First-principles data

With PBEsol, we obtain for orthorhombic GaAlNSb [Pmn21, #31] an E_f of -0.20 eV/atom. With SevenNet-l3i5 (machine-learned potential), we obtain for V5Pd [Cmmm] an E_f of -0.05 eV/atom. With PBEsol, we obtain for orthorhombic SrCaSc2Sb2O2 [Pmm2, #25] an E_f of -2.06 eV/atom. Calculations on tetragonal Pt5Li [P4/mmm, #123] with HSE06 yield an E_f of -0.18 eV/atom.